Calculated properties

HgBe3S2Se2 in Pmm2, #25, (001) biaxial strain, ε = -1.6% / DFT-HSE06 / computed minimum vertical band gap: 2.361 eV
HgIn4As4S in R3m / HISS / computed minimum vertical band gap: 0.717 eV
BeZnTe2 in Pmc21, #26 / DFT-HSE06 / computed minimum vertical band gap: 2.757 eV / hole conductivity effective mass (directional harmonic mean): 0.344 m₀
MgCd4S3Te2 in R3m / DFT-PBEsol (remark: doubtful: the gap is so narrow that the bands may be crossed or inverted) / computed minimum vertical band gap: 0.122 eV
K3ScCl6 in R-3, #148, uniaxially strained by +2.4% along [0001] / HSE12 / computed minimum vertical band gap: 6.399 eV / E(ε) − E(0): 1.004 meV per atom / longitudinal stress in uniaxial tension (+) or compression (−): 0.437 GPa
CsRbLiRhBr6 in P3m1, +3% biaxial strain in the (11-20) plane, other dimensions held / B3PW91 / computed minimum vertical band gap: 3.398 eV
In2AlP2As in Cm, #8, at 2 gigapascals / DD-RSH-CAM / computed minimum vertical band gap: 1.837 eV
Mg2Zn3Se4Te in Imm2, #44 / TPSSh / computed minimum vertical band gap: 2.165 eV